Calculated properties

With r2SCAN+rVV10, we obtain for a single copper adatom on W(110) whose surface layer is a quarter Ru (remark: not checked against measurements; the added element's arrangement is assumed) a hopping diffusion barrier in the easiest direction of 0.370 eV.
Calculations on a single cobalt adatom on the (110) surface of molybdenum whose outermost layer is 25 at.% cobalt with r2SCAN+rVV10 (remark: not checked against measurements; the added element's arrangement is assumed) yield a hopping diffusion barrier in the easiest direction of 0.675 eV and a barrier for exchange with a surface atom of 1.317 eV.
Calculations on a single Co adatom on Cu(100) with Si in a quarter of its top layer with r2SCAN+rVV10 (remark: not checked against measurements; the adatom is metastable, as it's lower once it enters or rearranges the surface; the added element's arrangement is assumed) yield a hopping diffusion barrier in the easiest direction of 0.947 eV and a barrier for exchange with a surface atom of 0.310 eV.
Calculations on a single Mn adatom on Ru(0001), with a full layer of H in fcc hollows with r2SCAN+rVV10 (remark: this method missed its lab check on barriers) yield a hopping diffusion barrier in the easiest direction of 0.266 eV.
Calculations on a lone Cu ad-atom on Ir(111) with RPBE (remark: the same calculation in r2SCAN+rVV10 missed its lab check on barriers) yield a hopping diffusion barrier in the easiest direction of 0.135 eV.
With rev-vdW-DF2, we obtain for one adsorbed Ag atom on the bare (10-10) surface of AlN (remark: the same calculation in r2SCAN+rVV10 missed its lab check on barriers) a hopping diffusion barrier in the easiest direction of 0.237 eV and a hopping diffusion barrier in the second easiest direction of 0.492 eV.
With r2SCAN+rVV10, we obtain for a single Cu adatom on TiN(111), with a full layer of O in the places of the next N, and H on one O in three (remark: this method missed its lab check on barriers; the adatom is only metastable, as it can react with the surface; an idealized termination) a hopping diffusion barrier in the easiest direction of 0.135 eV.
Calculations on a single copper adatom on Ta(110) whose surface layer is a quarter Zr with r2SCAN+rVV10 (remark: not checked against measurements; the slab's magnetism may be an artefact; the added element's arrangement is assumed) yield a hopping diffusion barrier in the easiest direction of 0.698 eV.
Calculations on a lone Al atom adsorbed on Cl-covered Si(100)-2×1 (two Cl per dimer, one on each Si atom) with rev-vdW-DF2 (remark: the same calculation in r2SCAN+rVV10 missed its lab check on barriers; a lower site between the capping atoms may have been missed) yield a hopping diffusion barrier in the easiest direction of 0.332 eV.